Calculated properties

## orthorhombic Al<sub>5</sub>PAs<sub>3</sub>Sb (Imm2), (010) surface, 8.2 Å thick film
r2SCAN results
E<sub>vac</sub> − E<sub>VBM</sub>: 5.23 eV

## HfSnO4 (Pnc2), (010) surface, 7.3 Å film
r2SCAN results
E<sub>vac</sub> − E<sub>VBM</sub>: 7.95 eV

## rhombohedral In<sub>2</sub>Ga<sub>2</sub>AlAs<sub>5</sub> (R3m), (11-20) surface, 8.4 Å thick film
PBE results
E<sub>vac</sub> − E<sub>VBM</sub>: 5.03 eV

## trigonal Cd<sub>2</sub>HgS<sub>2</sub>Te (P3m1), (11-20) surface, 8.6 Å thick film
HSE03 results
E<sub>vac</sub> − E<sub>VBM</sub>: 5.80 eV